DFT results

* Mn transport along the Σ9 (114) symmetric [1$\bar{1}$0]-tilt grain boundary in face-centered cubic Cu: r²SCAN (remark: this method missed its lab check) energy of Mn in the substitutional position above its ground-state configuration there 0.00 eV, relative stability of the Mn_Cu–V_Cu pair (energy above the most stable Mn state there) 0.86 eV, relative energy of the Mn interstitial or interstitialcy, referenced to the most stable Mn state there 1.76 eV
* Mn interface diffusion at the Ru(0001) ∥ TiN(111) CSL interface (Ti termination), matched at 16:13 surface cells, rotated by 13.9°, TiN strained by 0.3% and 0.3%: r²SCAN (remark: this method missed its lab check; an idealized interface) energy of Mn in the substitutional position above its ground-state configuration there 0.00 eV, relative stability of the Mn_Ru–V_Ru pair (energy above the most stable Mn state there) 1.54 eV, relative energy of the Mn interstitial or interstitialcy, referenced to the most stable Mn state there 3.87 eV